* monoclinic PdV2O6 in #15, electrons: r2SCAN with spin–orbit coupling (remark: The undoped crystal's own electrons and holes change the coefficient by 10 μV/K or more up to 10¹⁸ per cm³ at 600 K and up to 10¹⁹ at 900 K, and the second set's often at heavier doping and lower temperature too. Those values, of which some even have their sign reversed, hang on the gap, and on giving electrons and holes the same relaxation time. r2SCAN usually makes a gap too narrow. HSE06 gives these bands a gap of 1.99 eV) highest power factor normalised by the relaxation time at room temperature 6.1 ×10¹⁰ W/(m K² s), highest power factor normalised by the relaxation time at 600 K 10 ×10¹⁰ W/(m K² s), highest power factor normalised by the relaxation time at 900 K 12 ×10¹⁰ W/(m K² s)